HSE06 hybrid DFT gives N replacing O adjacent to antisite Si on the Hf sublattice (N(O)–Si(Hf)) in zircon-type hafnium orthosilicate (charge -2, spin 1/2, about C1 symmetry, nucleus: O with 2 Si at 1.64 to 1.77 Å and 1 Hf at 2.31 Å, 1.77 Å from the atom with the most spin) a ¹⁷O principal hyperfine coupling constant (smallest in magnitude) of -77.2 MHz, a principal component of A(¹⁷O) with the second-largest magnitude of -77.2 MHz, an oxygen-17 hyperfine interaction tensor eigenvalue farthest from zero of -99.4 MHz and a core-polarisation term of the isotropic ¹⁷O HFCC of 4.44 MHz.